We ran r2SCAN on La3AlC (Pm-3m) and found that its dNN(La–C) is 2.61 Å and its dNN(La–Al) is 3.69 Å. We ran r2SCAN+rVV10 on monoclinic C10H12Cl2CuO6 (C2/c, monoclinic) and found that its average spin moment ms per Cu site including the moments it induces is 1 μB. We ran r2SCAN+rVV10 on monoclinic C11H16N4O5 (P21, monoclinic) and found that its dNN(H–N) is 1.02 Å, its dNN(H–O) is 1.02 Å, its dNN(C–H) is 1.08 Å, its dNN(C–O) is 1.23 Å, its dNN(C–N) is 1.33 Å and its closest C–C contact distance is 1.37 Å. We ran r2SCAN on orthorhombic GeMnO (Pmn21, orthorhombic) and found that its d ln μ/d ln V of the magnetic moment μ is 0.56 and its K is 92.8 GPa.